Computed values

rhombohedral Mn2Se3 (R-3), double counting: fixed, bands: pbesol, kelvin: 600
functional: PBEsol+DMFT at 600 K with a fixed double counting, paramagnetic
DMFT bandgap E_g in the PM phase: 0.0 eV
maximum persistent local magnetic moment along one axis in the paramagnetic state (DMFT): 3.86 μB
largest instantaneous local magnetic moment along one axis from DMFT: 3.99 μB

orthorhombic Ti2ZnN (Cmcm)
functional: PBEsol+DMFT at 600 K with a fixed double counting, paramagnetic
DMFT bandgap E_g in the PM phase: 0.0 eV
DMFT mass enhancement: 1.19
DMFT electronic specific heat coefficient per formula unit: 6.1 mJ/(mol K²)
largest instantaneous local magnetic moment along one axis from DMFT: 1.64 μB
maximum persistent local magnetic moment along one axis in the paramagnetic state (DMFT): 0.15 μB

Nb2MnCo3 (P63/mmc), j: 0.7, double counting: fixed, bands: pbesol, kelvin: 600
functional: PBEsol+DMFT at 600 K with J = 0.7 eV and a fixed double counting, paramagnetic
DMFT bandgap E_g in the PM phase: 0.0 eV
DMFT mass enhancement: 1.70
DMFT electronic specific heat coefficient per formula unit: 52.8 mJ/(mol K²)
maximum persistent local magnetic moment along one axis in the paramagnetic state (DMFT): 1.20 μB
largest instantaneous local magnetic moment along one axis from DMFT: 2.34 μB

orthorhombic triiron boride
functional: PBEsol+DMFT at 600 K with a fixed double counting, paramagnetic
DMFT bandgap E_g in the PM phase: 0.0 eV
DMFT mass enhancement: 2.97
DMFT electronic specific heat coefficient per formula unit: 67.6 mJ/(mol K²)
largest instantaneous local magnetic moment along one axis from DMFT: 2.27 μB
maximum persistent local magnetic moment along one axis in the paramagnetic state (DMFT): 1.61 μB

TiGeSb (P4/nmm)
functional: r2SCAN+DMFT at 600 K with a fixed double counting, paramagnetic
DMFT bandgap E_g in the PM phase: 0.0 eV
DMFT mass enhancement: 1.12
equal-time local moment from DMFT: 1.602 μB
DMFT local moment m_loc on long timescales: 0.06 μB

V2CP MAX phase
functional: r2SCAN+DMFT at 600 K with a fixed double counting, paramagnetic
DMFT bandgap E_g in the PM phase: 0.0 eV
DMFT mass enhancement: 1.20
DMFT electronic specific heat coefficient per formula unit: 4.6 mJ/(mol K²)
largest instantaneous local magnetic moment along one axis from DMFT: 1.74 μB
maximum persistent local magnetic moment along one axis in the paramagnetic state (DMFT): 0.10 μB

LiFe6Ge6 (P6/mmm), double counting: fixed, bands: pbesol, kelvin: 600
functional: PBEsol+DMFT at 600 K with a fixed double counting, paramagnetic
DMFT bandgap E_g in the PM phase: 0.0 eV
DMFT mass enhancement: 3.08
DMFT electronic specific heat coefficient per formula unit: 220.7 mJ/(mol K²)
maximum persistent local magnetic moment along one axis in the paramagnetic state (DMFT): 1.24 μB
largest instantaneous local magnetic moment along one axis from DMFT: 2.04 μB

cubic Ti2TcCo (Fm-3m)
functional: r2SCAN+DMFT at 600 K with a fixed double counting, paramagnetic
DMFT bandgap E_g in the PM phase: 0.0 eV
DMFT mass enhancement: 1.25
DMFT electronic specific heat coefficient per formula unit: 5.0 mJ/(mol K²)
largest instantaneous local magnetic moment along one axis from DMFT: 1.58 μB
maximum persistent local magnetic moment along one axis in the paramagnetic state (DMFT): 0.16 μB

Ga2IrO6 (P42/mnm), double counting: following, bands: pbesol, kelvin: 600
functional: PBEsol+DMFT at 600 K, paramagnetic
DMFT bandgap E_g in the PM phase: 0.0 eV
maximum persistent local magnetic moment along one axis in the paramagnetic state (DMFT): 1.00 μB
largest instantaneous local magnetic moment along one axis from DMFT: 1.77 μB

γ-titanium aluminide (P4/mmm), j: 0.0, double counting: fixed, bands: pbesol, kelvin: 600
functional: PBEsol+DMFT at 600 K with J = 0 eV and a fixed double counting, paramagnetic
DMFT bandgap E_g in the PM phase: 0.0 eV
DMFT mass enhancement: 1.18
DMFT electronic specific heat coefficient per formula unit: 4.7 mJ/(mol K²)
maximum persistent local magnetic moment along one axis in the paramagnetic state (DMFT): 0.13 μB
largest instantaneous local magnetic moment along one axis from DMFT: 1.48 μB
measured: TiAl (phase not stated): band gap 0 eV (metallic, no gap)

tetragonal SrMo2O4 (I4_1/amd), u: 4.0, double counting: following, bands: r2scan, kelvin: 600
functional: r2SCAN+DMFT at 600 K with U = 4 eV, paramagnetic
DMFT bandgap E_g in the PM phase: 1.5 eV
maximum persistent local magnetic moment along one axis in the paramagnetic state (DMFT): 2.75 μB
largest instantaneous local magnetic moment along one axis from DMFT: 2.92 μB

cubic Zr3TaC4 (Pm-3m)
functional: PBEsol+DMFT at 600 K with a fixed double counting, paramagnetic
DMFT bandgap E_g in the PM phase: 0.0 eV
DMFT mass enhancement: 1.00
DMFT electronic specific heat coefficient per formula unit: 4.1 mJ/(mol K²)
equal-time local moment from DMFT: 1.608 μB
DMFT local moment m_loc on long timescales: 0.00 μB